DFT results

At the r²SCAN molecular dynamics level, one impact of a neutral 25 eV Kr atom on Cl/Si(100)-(2×1) (two Cl per dimer, one on each atom) (incident along the normal, aimed at a point 0.1 Å from the highest Si atom, on a line that passes 0.75 Å from Cl 1.9 Å above the top and 0.10 Å from Si at the top, slab at 0 K, depths below the host's highest atom, negative above it) (remark: one trajectory, not a mean) shows a potential energy gained by the system at time 491.4 fs of 13.07 eV and a potential energy gained by the system at time 617.4 fs of 10.20 eV.
According to r²SCAN molecular dynamics, the recoil ejection of TiCl3 from the surface of initially adsorbate-free TiN(100) slab with Cl added at an areal density of 16.8 nm⁻² (kick along the outward normal to the group TiCl3 as a whole, which has 3 Ti-Cl bonds to the surface and whose Ti lies 1.69 Å below the highest atom, 0.71 nm² cell at 0 K, one trajectory after a recoil of 2.662 eV) (remark: may be off, as the trajectory didn't conserve energy well) has a potential energy gained by the system at time 30.45 fs of 0.63 eV, a potential energy gained by the system at time 66.94 fs of 1.41 eV, a potential energy gained by the system at time 131.5 fs of 1.89 eV, a potential energy gained by the system at time 235.36 fs of 1.70 eV and a potential energy gained by the system at time 330.79 fs of 1.97 eV.
According to r²SCAN molecular dynamics, one impact of a neutral 25 eV Ar atom on hydroxylated m-HfO2(-111) slab, 2.3 OH nm⁻² terminal and 2.3 OH nm⁻² bridging (incident along the normal, on a line that passes 0.89 Å from O 1.8 Å below the top and 1.97 Å from O 1.3 Å below the top, slab at 0 K, depths below the host's highest atom, negative above it) (remark: the total energy wasn't well conserved; one trajectory, not a mean) has a potential energy gained by the system at time 37.8 fs of 13.12 eV, a potential energy gained by the system at time 52.5 fs of 14.08 eV, a potential energy gained by the system at time 94.5 fs of 13.08 eV, a potential energy gained by the system at time 111 fs of 13.75 eV, a potential energy gained by the system at time 127.5 fs of 14.35 eV and a potential energy gained by the system at time 160.5 fs of 12.08 eV.
According to r²SCAN molecular dynamics, one impact of a neutral 15 eV Ar atom on Si0.5Ge0.5(100)-(2×1), with one Cl on each dimer atom (incident along the normal, aimed at a point 0.1 Å from the highest Si atom, on a line that passes 0.64 Å from Cl 1.9 Å above the top and 0.10 Å from Si at the top, slab at 0 K, depths below the host's highest atom, negative above it) (remark: one trajectory, not a mean) has a potential energy gained by the system at time 476.3 fs of 6.81 eV.
According to r²SCAN molecular dynamics, one impact of a neutral 35 eV Ar atom on molybdenum (110) with 0.5 monolayer of adsorbed oxygen in threefold hollow sites, forming a (2×1) superstructure (incident along the normal, on a line that passes 0.97 Å from Mo 0.1 Å below the top and 1.70 Å from Mo at the top, slab at 0 K, depths below the host's highest atom, negative above it) (remark: one trajectory, not a mean) has a potential energy gained by the system at time 136.6 fs of 19.44 eV and a potential energy gained by the system at time 346.6 fs of 11.06 eV.
According to r²SCAN molecular dynamics, one impact of a neutral 50 eV Ar atom on single free layer of graphene (incident at 55° from the normal, on a line that passes 1.92 Å from C at the top and 1.27 Å from C at the top, slab at 0 K, depths below the host's highest atom, negative above it) (remark: one trajectory, not a mean) has a potential energy gained by the system at time 0.8 fs of -0.03 eV, a potential energy gained by the system at time 5 fs of 0.03 eV, a potential energy gained by the system at time 9.2 fs of 0.27 eV, a potential energy gained by the system at time 13.4 fs of 1.13 eV, a potential energy gained by the system at time 17.6 fs of 3.55 eV and a potential energy gained by the system at time 21.9 fs of 7.26 eV.
According to r²SCAN molecular dynamics, one impact of a neutral 25 eV Ar atom on substrate-free single-layer h-BN (incident along the normal, aimed at a point 0.1 Å from the highest B atom, on a line that passes 0.10 Å from B at the top and 1.38 Å from N at the top, slab at 0 K, depths below the host's highest atom, negative above it) (remark: one trajectory, not a mean) has a potential energy gained by the system at time 1.2 fs of -0.03 eV, a potential energy gained by the system at time 7.1 fs of 0.11 eV, a potential energy gained by the system at time 13 fs of 1.41 eV, a potential energy gained by the system at time 19.1 fs of 6.82 eV, a potential energy gained by the system at time 24.4 fs of 13.38 eV and a potential energy gained by the system at time 32.8 fs of 11.63 eV.
At the r²SCAN molecular dynamics level, the recoil ejection of GeCl from the surface of Ge(111) surface with every top-layer atom capped by a single Cl (kick along the outward normal to the group GeCl as a whole, which has 3 Ge-Ge bonds to the surface and whose Ge lies 2.16 Å below the highest atom, 1.25 nm² cell at 0 K, one trajectory after a recoil of 5.81 eV) shows a potential energy gained by the system at time 16.56 fs of 0.67 eV, a potential energy gained by the system at time 34.95 fs of 2.03 eV, a potential energy gained by the system at time 56.76 fs of 2.99 eV, a potential energy gained by the system at time 82.99 fs of 3.28 eV, a potential energy gained by the system at time 114.25 fs of 3.53 eV and a potential energy gained by the system at time 145.51 fs of 4.16 eV.